Simulation summary

Task: estimate the DFT-r2SCAN result for HfTi₃N₄ (space group R3̄m).
Answer: energy of formation -1.90 eV/atom

Task: estimate the DFT-PBEsol result for PdGa₇Al₈Sb₁₆ (space group P1).
Answer: energy of formation -0.09 eV/atom

Task: estimate the DFT-r2SCAN result for BaAg3Cd2 (space group Cmmm).
Answer: energy of formation -0.23 eV/atom

Task: estimate the DFT-r2SCAN result for W₂₃RuRh₄₈ (space group Pm).
Answer: energy of formation -0.25 eV/atom

Task: estimate the DFT-r2SCAN result for Y₂AuZn₁₆ (space group R3m).
Answer: energy of formation -0.31 eV/atom

Task: estimate the DFT-r2SCAN result for Cs₃ReN₃ (space group P2₁/c).
Answer: energy of formation -0.43 eV/atom

Q: What does DFT (LDA) give for Zr₉W₄B (space group P6₃/mmc)?
A: The energy of formation is -0.10 eV/atom.

Task: estimate the DFT-r2SCAN result for Ta₄NiGa (space group P4/mcc).
Answer: energy of formation -0.29 eV/atom

Q: What does r2SCAN+rVV10 give for MnTi7S24 (space group P1)?
A: The energy of formation is -1.07 eV/atom.

Task: estimate the DFT-r2SCAN result for Na₆CuGe₂ (space group R3̄m).
Answer: energy of formation -0.10 eV/atom

Task: estimate the DFT-r2SCAN result for CePd₃In₂ (space group Pnma).
Answer: energy of formation -0.77 eV/atom

Task: estimate the DFT-HSE06 result for PbB₄O₇ (space group Pmn2₁).
Answer: energy of formation -2.33 eV/atom
Measurements on it find a formation enthalpy of -2858 kJ/mol (298 K).

Task: estimate the r2SCAN+rVV10 result for Eu₃Pt₁₃B₂ (space group P6/mmm).
Answer: energy of formation -0.70 eV/atom

Q: What does DFT-r2SCAN give for Ti₆CN (space group P3̄1c)?
A: The energy of formation is -0.78 eV/atom.

Task: estimate the DFT-r2SCAN result for Bi₂InO₄F (space group P2/m).
Answer: energy of formation -1.66 eV/atom

Q: What does DFT-r2SCAN give for Ag₂MgSnTe₄ (space group I4̄)?
A: The energy of formation is -0.39 eV/atom.